Crystal & Space group & Method & Electron effective mass m* [m₀] \\
\hline
Rb3YCl6 & R-3 & DFT-PBEsol & 0.50 \\